First-principles data

## LaSc2Fe9 (R-3m)
DFT (r2SCAN) results
remark: metallic, and in good metals electrons carry most of the heat
K/G: 2.06
speed of longitudinal sound waves: 5.31 km/s
v_t: 2.88 km/s
average sound velocity: 3.22 km/s
Debye characteristic temperature: 388 K
minimum lattice thermal conductivity: 1.0 W/(m·K)

## Cu2Au2Ga (Cmc21)
DFT (r2SCAN) results
average net Bader charge per Cu atom: 0.21 e
average net Bader charge per Au atom: -0.50 e
average net Bader charge per Ga atom: 0.58 e

## Y4Ru3Ag (P4/mmm)
DFT (r2SCAN) results
formation enthalpy: -0.35 eV atom⁻¹

## CaPuV2O8 (I-4m2)
r2SCAN+U results
on-site magnetic moment m_Pu: 3.57 μB

## Au3Ge4 (C2/m)
DFT (r2SCAN) results
elastic constant C44: 18.9 GPa
elastic constant C55: 25.4 GPa
elastic constant C66: 25.3 GPa
elastic constant C15: 3.0 GPa
elastic constant C25: 2.6 GPa
elastic constant C35: 8.6 GPa

## Sc3AgGa2 (P4/mmm)
DFT (r2SCAN) results
gallium 4p occupation number per atom: 2.5
gallium 4p band centre (filled states only, Fermi level at zero): -2.59 eV

## SrNb2O3(PO4)2 (R-3m)
r2SCAN shifted to the HSE06 gap results
long-wavelength refractive index: 1.91
ε_∞: 3.65
refractive index at 589 nm: 1.97
long-wavelength refractive-index anisotropy: 0.024
optical anisotropy Δn (589 nm): 0.046
Abbe number: 19

## La4NiGe3 (Pmm2)
DFT (r2SCAN) results
plasma frequency: 1.86 eV
RMS Fermi velocity: 2.11 ×10⁵ m/s
ρ_0λ product: 33.0 ×10⁻¹⁶ Ω m²
minimum plasma frequency: 0.53 eV
maximum Drude plasma frequency: 2.61 eV
ρλ product along the best axis: 17.6 ×10⁻¹⁶ Ω m²

## Ba2GeAsN (P21/m)
hybrid DFT (HSE06) results
calculated minimum vertical gap between the valence and conduction bands: 0.68 eV
calculated band gap in the presence of spin-orbit coupling: 0.48 eV

## LaPt3Ge (Cmcm)
DFT (r2SCAN) results
plasma frequency: 3.56 eV
RMS Fermi velocity: 4.50 ×10⁵ m/s
ρ_0λ product: 19.6 ×10⁻¹⁶ Ω m²
minimum plasma frequency: 2.57 eV
maximum Drude plasma frequency: 4.50 eV
ρλ product along the best axis: 14.1 ×10⁻¹⁶ Ω m²

## TlCrBr4 (C2/c)
hybrid DFT (HSE06) results
calculated bandgap: 2.25 eV

## Sr2ZnWO6 (P21/c)
DFT (r2SCAN) results
formation enthalpy: -2.71 eV atom⁻¹

## SrYBi2 (R-3m)
r2SCAN+rVV10 results
Sr 4d partial density of states at the Fermi level per eV per Sr atom: 0.31
Y 4d partial density of states at the Fermi level per eV per Y atom: 0.24
Bi 6s partial density of states at the Fermi level per eV per Bi atom: 0.006
Bi 6p partial density of states at the Fermi level per eV per Bi atom: 0.87

## YOF (Pbca)
DFT (r2SCAN) results
∂E_g/∂p: 9.5 meV/GPa
calculated band gap volume deformation potential: -1.37 eV
calculated a_V (lowest direct gap): -1.37 eV
bulk modulus: 144 GPa

## MgPtTaO6 (P42nm)
DFT (r2SCAN) results
magnetization M: 0.11 Bohr magnetons per atom

## Bi2MnSbO8 (Cmmm)
r2SCAN+U results
shortest Mn–O bond length: 1.93 angstrom
shortest Sb–O bond length: 1.99 angstrom
shortest Bi–O bond length: 2.20 angstrom

## CrI3 (R-3)
r2SCAN+U+rVV10 shifted to the HSE06 gap results
long-wavelength refractive index: 2.54
ε_∞: 6.44
refractive index at 589 nm: 3.44
long-wavelength refractive-index anisotropy: 0.119
optical anisotropy Δn (589 nm): 0.307
direct absorption edge (α = 1 μm⁻¹): 2.03 eV

## InGa5Al (P4/mmm)
DFT (r2SCAN) results
C_abs/V of a small sphere in water (400–700 nm): 3.6 μm²/μm³
C_abs/V of a small sphere in water (700–1350 nm): 1.0 μm²/μm³

## Ba3Rh4In2 (C2/m)
DFT (r2SCAN) results
shear modulus μ: 20.2 GPa
Young's modulus of elasticity: 54.4 GPa
Poisson ratio (ν): 0.35
crystallographic density D_x: 7.45 g/cm3
bulk modulus: 58.4 GPa
A_U: 0.78

## BaSr2In2Sb4 (C2/m)
hybrid DFT (HSE06) results
calculated band gap in the presence of spin-orbit coupling: 0.00 eV

## Rb2Hg3Se4 (Ibam)
r2SCAN+rVV10 results
elastic constant C11: 35.1 GPa
elastic constant C12: 22.2 GPa
elastic constant C13: 15.2 GPa
elastic constant C22: 39.9 GPa
elastic constant C23: 19.4 GPa
elastic constant C33: 42.9 GPa

## Cs2HgTl2Te2 (C2/m)
r2SCAN+rVV10 results
formation enthalpy: -0.63 eV atom⁻¹

## ScTiIr (P-62m)
DFT (r2SCAN) results
average volume per atom: 18.1 Å3/atom

## half-Heusler LiCdAs (F-43m)
hybrid DFT (HSE06) results
calculated bandgap: 0.69 eV